Calculated properties

According to LAK on r2SCAN geometries, 3C-SiC:Pb (F-43m, 1.56% of C sites, [Pb] = 7.6×10²⁰ cm⁻³) (periodic array of neutral dopants, at the undoped r2SCAN lattice, no spin-orbit coupling) (remark: not checked against measurements) has a ΔE on doping of the lowest split VBM level of -0.128 eV, a spectral weight of the lowest sublevel of the split valence band edge of 85 %, a doping-induced shift of the second-lowest VBM-derived level of 1.298 eV and a spectral weight (SW) of the second lowest of the levels split from the top of the valence band of 11 %.
At the r²SCAN level, cubic BN (F-43m) doped with Si on 6.25% of the N sites (5.3×10²¹ cm⁻³) (periodic array of neutral dopants, at the undoped r2SCAN lattice, site symmetry -43m, no spin-orbit coupling) (remark: not checked against measurements; another form is close in energy, and other methods may prefer it; its carriers are neither clearly free nor bound; the valence band edge is ill-defined) shows an energy shift on doping of the lowest component of the split valence band maximum in the majority-spin channel of -0.786 eV, a spectral weight (SW) of the lowest-energy majority-spin level arising from VBM splitting of 57 %, a shift due to doping of the second-lowest majority-spin level arising from the splitting of the valence band maximum (VBM) of 1.855 eV and a host VBM character of the second-lowest VBM-derived majority-spin level of 37 %.
At the r²SCAN level, Zn2SnO4 (P4122) doped to 1.5×10²¹ cm⁻³ with Ga on the Zn sublattice (6.25% of sites) (periodic array of neutral dopants, site beside 6 O, at the undoped r2SCAN lattice, site symmetry 2, no spin-orbit coupling) (remark: not checked against measurements; another form is close in energy, and other methods may prefer it) shows a ΔE on doping of the lowest split VBM level of -0.384 eV, a spectral weight of the lowest sublevel of the split valence band edge of 14 %, a doping-induced shift of the second-lowest VBM-derived level of -0.054 eV, a spectral weight (SW) of the second lowest of the levels split from the top of the valence band of 46 %, a shift upon doping of the third-lowest split VB-edge level of 0.023 eV and a spectral weight of level 3 (third-lowest in energy) of the split valence band edge of 30 %.
According to r²SCAN, the F-43m SiGe host with thallium incorporated at 1.56% of the silicon lattice positions (3.7×10²⁰ cm⁻³) (ordered alloy, periodic array of neutral dopants, at the undoped r2SCAN lattice, no spin-orbit coupling) (remark: not checked against measurements) has a ΔE on doping of the lowest split VBM level of -0.401 eV, a spectral weight of the lowest sublevel of the split valence band edge of 19 %, a doping-induced shift of the second-lowest VBM-derived level of 0.147 eV and a spectral weight (SW) of the second lowest of the levels split from the top of the valence band of 80 %.
At the r²SCAN level, Si3Ge:In (P-4m2, [In] = 3.8×10²⁰ cm⁻³, 3.12% of Ge sites) (ordered alloy, periodic array of neutral dopants, at the undoped r2SCAN lattice, no spin-orbit coupling) (remark: not checked against measurements) shows a ΔE on doping of the lowest split VBM level of -0.410 eV, a spectral weight of the lowest sublevel of the split valence band edge of 15 %, a doping-induced shift of the second-lowest VBM-derived level of 0.125 eV and a spectral weight (SW) of the second lowest of the levels split from the top of the valence band of 84 %.
According to TASK on r2SCAN geometries, GaN (P63mc) at a doping level of 2.7×10²¹ cm⁻³ (6.25% substitution of Ga by Pb) (periodic array of neutral dopants, at the undoped r2SCAN lattice, no spin-orbit coupling) (remark: not checked against measurements; its carriers are neither clearly free nor bound) has a dopant-induced shift ΔE of the lowest-lying sublevel of the minority-spin valence-band edge of -0.413 eV, a lowest Ev sublevel spectral weight (minority spin) of 7 %, a dopant-induced shift ΔE of the second-lowest sublevel of the minority-spin valence-band edge of 0.072 eV and a spectral weight of the 2nd-lowest sublevel of the split VB edge for minority spin of 86 %.
At the TASK on r2SCAN geometries level, R3m-structured InGaZnO4 with 7.7×10²⁰ S atoms per cubic centimeter in place of 1.56% of its O atoms (crystal with Ga and Zn in separate layers, periodic array of neutral dopants, site beside 1 Ga and 3 Zn, at the undoped r2SCAN lattice, site symmetry 3m, no spin-orbit coupling) (remark: not checked against measurements; another form is close in energy, and other methods may prefer it) shows a ΔE on doping of the lowest split VBM level of -0.192 eV, a spectral weight of the lowest sublevel of the split valence band edge of 38 %, a doping-induced shift of the second-lowest VBM-derived level of 0.187 eV and a spectral weight (SW) of the second lowest of the levels split from the top of the valence band of 55 %.
At the r2SCAN on r2SCAN+rVV10 geometries level, 2H-WS2 (space group P63/mmc) with Fe replacing 4.17% of the W atoms (7.7×10²⁰ cm⁻³) (bulk layered crystal, periodic array of neutral dopants, at the undoped r2SCAN+rVV10 lattice, site symmetry -6m2, no spin-orbit coupling) (remark: not checked against measurements; another form is close in energy, and other methods may prefer it; the valence band edge is ill-defined) shows an energy shift on doping of the lowest component of the split valence band maximum in the majority-spin channel of -0.243 eV, a spectral weight (SW) of the lowest-energy majority-spin level arising from VBM splitting of 60 %, a shift due to doping of the second-lowest majority-spin level arising from the splitting of the valence band maximum (VBM) of 0.494 eV and a host VBM character of the second-lowest VBM-derived majority-spin level of 36 %.
According to HSE06 on r2SCAN geometries, 3C-SiC (F-43m) with Tl on 3.12% of the C sites (1.5×10²¹ cm⁻³) (periodic array of neutral dopants, at the undoped r2SCAN lattice, no spin-orbit coupling) (remark: not checked against measurements) has an energy shift on doping of the lowest component of the split valence band maximum in the majority-spin channel of -0.297 eV, a spectral weight (SW) of the lowest-energy majority-spin level arising from VBM splitting of 81 %, a shift due to doping of the second-lowest majority-spin level arising from the splitting of the valence band maximum (VBM) of 1.774 eV and a host VBM character of the second-lowest VBM-derived majority-spin level of 14 %.
According to LAK on r2SCAN geometries, cubic BN (F-43m) doped with Cd on 3.12% of the B sites (2.7×10²¹ cm⁻³) (periodic array of neutral dopants, at the undoped r2SCAN lattice, no spin-orbit coupling) (remark: not checked against measurements; the valence band edge is ill-defined) has an energy shift on doping of the lowest component of the split valence band maximum in the majority-spin channel of -0.533 eV, a spectral weight (SW) of the lowest-energy majority-spin level arising from VBM splitting of 56 %, a shift due to doping of the second-lowest majority-spin level arising from the splitting of the valence band maximum (VBM) of 0.628 eV and a host VBM character of the second-lowest VBM-derived majority-spin level of 37 %.
According to HSE06 on r2SCAN geometries, SiGe (F-43m) with V on 6.25% of the Si sites (1.5×10²¹ cm⁻³) (ordered alloy, periodic array of neutral dopants, at the undoped r2SCAN lattice, no spin-orbit coupling) (remark: not checked against measurements; its carriers are neither clearly free nor bound; the valence band edge is ill-defined) has an energy shift on doping of the lowest component of the split valence band maximum in the majority-spin channel of -0.304 eV, a spectral weight (SW) of the lowest-energy majority-spin level arising from VBM splitting of 80 %, a shift due to doping of the second-lowest majority-spin level arising from the splitting of the valence band maximum (VBM) of 2.126 eV and a host VBM character of the second-lowest VBM-derived majority-spin level of 12 %.
According to r²SCAN, Si (Fd-3m) with Ti on 3.12% of the Si sites (1.5×10²¹ cm⁻³) (periodic array of neutral dopants, at the undoped r2SCAN lattice, no spin-orbit coupling) (remark: not checked against measurements) has a ΔE on doping of the lowest split VBM level of -0.202 eV, a spectral weight of the lowest sublevel of the split valence band edge of 81 %, a doping-induced shift of the second-lowest VBM-derived level of 2.176 eV and a spectral weight (SW) of the second lowest of the levels split from the top of the valence band of 8 %.